- hydrogenated amorphous silicon carbonitride (SiCN:H) with 39% H (modelled as Si36N22C28H54), one H2O molecule, at one cell's bottleneck, centred 2 Å from the nearest atom of the undisturbed glass, closest contact H to H 1.92 Å, at the transition state: r²SCAN+rVV10 (remark: the glass is a bond-switching model; for the intact gas, which may also react with the glass) largest harmonic wavenumber of the guest species with the host immobilized 3860 1/cm, harmonic wavenumber ν̃ of the 2nd highest guest mode in a rigid glass matrix 3750 1/cm, 3rd highest harmonic normal-mode frequency of the gas species with the glass network fixed 1580 1/cm, 4th highest harmonic eigenfrequency of the guest with the glass immobilised 380 1/cm, 5th highest harmonic eigenfrequency of the guest with the glass immobilised 320 1/cm, 6th highest harmonic eigenfrequency of the guest with the glass immobilised 210 1/cm
- bond-switch-generated a-SiO₂ of normal density, one CO2 molecule, static geometry at the minimum-energy site of one simulation cell, centre 2.68 Å from the closest atom of the guest-free glass, closest contact C···O = 2.73 Å: r²SCAN+rVV10 (remark: the glass is a bond-switching model) largest harmonic wavenumber of the guest species with the host immobilized 2420 1/cm, harmonic wavenumber ν̃ of the 2nd highest guest mode in a rigid glass matrix 1360 1/cm, 3rd highest harmonic normal-mode frequency of the gas species with the glass network fixed 640 1/cm, 4th highest harmonic eigenfrequency of the guest with the glass immobilised 620 1/cm, 5th highest harmonic eigenfrequency of the guest with the glass immobilised 160 1/cm, 6th highest harmonic eigenfrequency of the guest with the glass immobilised 140 1/cm